DFT results

r2SCAN+D4+SOC run on In₄Ga₂SbP₅ (space group C2/m) (remark: doubtful: it includes the strain energy of another functional's geometry) finished: ΔE_mix vs. C2/m In₂GaSb₃ and C2/m In₂GaP₃ = 13.60 meV atom⁻¹